Q: What does SCAN give for SnPbSi2Ge4 (P3m1, No. 156) (1/1 superlattice) (remark: doubtful: it includes the strain energy of another functional's geometry)?
A: The formation energy is 0.2 eV per atom.

Q: What does PET-OMAD-S (machine-learned potential) give for CsLu2CAs (P4mm, No. 99)?
A: The formation energy is -0.3 eV per atom.

Task: estimate the RPBE result for Fe2SeTe (P-6m2, No. 187).
Answer: density of states within about 0.4 eV of the Fermi level 1.039 states/eV per atom, spin polarisation near the Fermi level -43.69 % and largest spin moment on one atom 2.238 μB

Q: What does GW (G₀W₀@PBE) give for Sn2SSe (Pmn2_1, No. 31)?
A: The computed band gap is 1.0 eV.

Q: What does PBE give for K2PtSeS (Pmmm, No. 47) (1/1 superlattice)?
A: The formation energy is -0.9 eV per atom.

Task: estimate the MACE-MPA-0 (machine-learned potential) result for Pb2STe (Pm, No. 6).
Answer: formation energy -0.4 eV per atom

Task: estimate the PBEsol result for RbKNb2O6 (Pma2) (2 + 2 superlattice) (remark: doubtful).
Answer: hole mass (harmonic mean over directions) 1.609 m_e

Q: What does PBEsol give for Ni2SbAs (P-6m2, No. 187)?
A: The density of states within about 0.4 eV of the Fermi level is 0.542 states/eV per atom.

Task: estimate the PBEsol result for Cd4S2TeSe (P-4m2) (1 + 1 superlattice).
Answer: volume 28 Å³ per atom

Task: estimate the PBE+D3(BJ) result for an isolated sheet of PtSe2 (bilayer, 180° twist, Se above subsurface Se) (remark: doubtful).
Answer: ionization energy 4.9 eV

Task: estimate the r²SCAN result for an isolated sheet of BiAsSe2Te (parallel bilayer, Te-on-Se stacking) (remark: doubtful).
Answer: ionization energy 5.9 eV

Task: estimate the PBEsol result for LaHO2 (P2_1/m, No. 11).
Answer: volume 13 Å³ per atom

Q: What does PBE+D3(BJ) give for an isolated sheet of InGaSe2 (two monolayers stacked with a 180° twist, selenium above gallium)?
A: The binding energy of the two layers is 0.298 J/m².

Q: What does PBEsol give for TaNbC2 (P-6m2, No. 187)?
A: The density is 10.90 g/cm³, the mean distance to the nearest neighbour is 2.256 Å, the lattice constant a is 3.028 Å, the lattice constant c is 5.713 Å and the mean distance from C to its 6 nearest neighbours is 2.258 Å.

Task: estimate the r2SCAN+rVV10 result for an isolated sheet of WS2 (two monolayers stacked with a 180° twist, sulfur above tungsten).
Answer: electron affinity 4.0 eV

Q: What does PBE+D3 give for Cu2ClBr (Pmc2_1, No. 26)?
A: The computed band gap is 0.6 eV.